* C8Si7Sn (space group R3m), -1% biaxial strain in the (0001) plane: r2SCAN hole eff. mass (directional harmonic avg.) 0.601 m0, ΔE vs. the undeformed cell 4.021 meV atom⁻¹, mean in-plane normal stress in the tension-positive convention -5.845 GPa
* C28H12F4N4O2S2 (space group P-1), at 1 GPa: PBEsol+D3 (remark: doubtful: the gap is so narrow that the bands may be inverted) hole eff. mass (directional harmonic avg.) 1.558 m0
* 36H-silicon carbide, +2.25% shear strain between [0001] and [11-20]: PBEsol (remark: doubtful: the result may have an error that comes from the set-up or the analysis) hole eff. mass (directional harmonic avg.) 1.149 m0; vs expt.: unstrained SiC (alpha, wurtzite, P63mc): hole mass = 1 m_e (300 K)
* C2H4N2S2 (space group P2_1/c): rVV10 (remark: doubtful) hole eff. mass (directional harmonic avg.) 2.472 m0
* MgCd4Zn3S8 (space group P3m1), -1.6% uniaxial strain along [0001]: r2SCAN hole eff. mass (directional harmonic avg.) 0.560 m0, ΔE vs. the undeformed cell 1.752 meV atom⁻¹, stress along the uniaxial loading direction (positive for tension) -1.390 GPa
* Al3AsS3 (space group Cm): MS2 hole eff. mass (directional harmonic avg.) 0.694 m0
* Al7As6P2Sb (space group Pm): HLE17 (remark: doubtful) hole eff. mass (directional harmonic avg.) 0.755 m0
* Mg2Pb2SSe3 (space group P4mm), at 1.5 GPa: mTASK hole eff. mass (directional harmonic avg.) 0.266 m0
* CdHg4MgSe2Te4 (space group C2): r2SCAN+rVV10 hole eff. mass (directional harmonic avg.) 0.552 m0
* MgPb4SSe4 (space group I4/m): HSE06 hole eff. mass (directional harmonic avg.) 0.213 m0
* Mg5Pb2S4Se3 (space group R3m), on the lattice of Hg2Mg5S4Se3: r2SCAN hole eff. mass (directional harmonic avg.) 1.512 m0
* MnPdO4 (space group C2/m): rev-vdW-DF2 (remark: doubtful) hole eff. mass (directional harmonic avg.) 3.369 m0
* sodium tetrathiotantalate (Na3TaS4) (space group I-42m): r2SCAN (remark: doubtful) hole eff. mass (directional harmonic avg.) 2.239 m0
* HfKO6TiY (space group F-43m): r2SCAN (remark: doubtful) hole eff. mass (directional harmonic avg.) 1.229 m0
* corundum-type indium sesquioxide, -3% uniaxial strain along [1-100]: BLYP (remark: doubtful) hole eff. mass (directional harmonic avg.) 1.408 m0
* C2CdN2Se2 (space group P2_1/c): LDA hole eff. mass (directional harmonic avg.) 1.258 m0